Simulation summary

1. Ag3U4O13 (space group Amm2): r²SCAN+U magnetic moment 0.03 μB per atom
2. ZrNCl (space group P4/nmm): r²SCAN+rVV10 density 4.64 g/cm³, energy above competing phases 198 meV/atom, cohesive energy 6.02 eV/atom